DFT results

Task: estimate the PBEsol+DMFT result for Ag1 Co3 In2 Ni2 (space group No. 160).
Answer: maximum dynamically screened moment of a d shell in the paramagnetic state 1.165 μB, maximum instantaneous local moment of a d shell 1.666 μB and mass enhancement m*/m 3.389

Q: What does PBEsol+DMFT give for Nb5Se4 (space group I4/m)?
A: The maximum dynamically screened moment of a d shell in the paramagnetic state is 0.094 μB, the maximum instantaneous local moment of a d shell is 1.705 μB and the mass enhancement m*/m is 1.117.

Q: What does PBEsol+DMFT give for RuCo3Cu (space group R3m)?
A: The maximum dynamically screened moment of a d shell in the paramagnetic state is 0.881 μB, the maximum instantaneous local moment of a d shell is 1.649 μB and the mass enhancement m*/m is 2.104.

Task: estimate the PBEsol+DMFT result for Fe2 O4 Sr1 (space group No. 74).
Answer: maximum dynamically screened moment of a d shell in the paramagnetic state 4.753 μB and maximum instantaneous local moment of a d shell 4.776 μB

Q: What does PBEsol+DMFT give for Co6 Ni1 Ru1 (space group No. 25)?
A: The maximum dynamically screened moment of a d shell in the paramagnetic state is 0.803 μB, the maximum instantaneous local moment of a d shell is 1.636 μB and the mass enhancement m*/m is 2.064.

Q: What does PBEsol+DMFT give for Mo1 S6 W2 (space group No. 187)?
A: The maximum dynamically screened moment of a d shell in the paramagnetic state is 0.013 μB and the maximum instantaneous local moment of a d shell is 1.724 μB.

Task: estimate the PBEsol+DMFT result for SrNi3O4 (space group P4/mmm).
Answer: maximum dynamically screened moment of a d shell in the paramagnetic state 1.835 μB and maximum instantaneous local moment of a d shell 1.896 μB

Task: estimate the PBEsol+DMFT result for IrNiSi (space group P4/nmm).
Answer: maximum dynamically screened moment of a d shell in the paramagnetic state 0.087 μB, maximum instantaneous local moment of a d shell 0.985 μB and mass enhancement m*/m 1.148

Task: estimate the PBEsol+DMFT result for Co8 Hf1 Nb3 Ru4 (space group No. 221).
Answer: maximum dynamically screened moment of a d shell in the paramagnetic state 0.831 μB, maximum instantaneous local moment of a d shell 1.737 μB and mass enhancement m*/m 2.185

Task: estimate the PBEsol+DMFT result for Cu4 N12 O1 P6 (space group No. 217).
Answer: maximum dynamically screened moment of a d shell in the paramagnetic state 0.926 μB and maximum instantaneous local moment of a d shell 0.970 μB

Task: estimate the PBEsol+DMFT result for Mn3 Pt1 (space group No. 115) (+3% biaxial strain in the (100) plane).
Answer: maximum dynamically screened moment of a d shell in the paramagnetic state 3.264 μB and maximum instantaneous local moment of a d shell 3.497 μB

Q: What does PBEsol+DMFT give for L10 FePt?
A: The maximum dynamically screened moment of a d shell in the paramagnetic state is 2.542 μB and the maximum instantaneous local moment of a d shell is 2.790 μB.